Calculated properties

Crystal, Space group, Theory, Birefringence, Refractive index
InAlSb2, "P-4m2, #115", "r2SCAN, of the electrons alone, at long wavelengths", 0.005, 3.461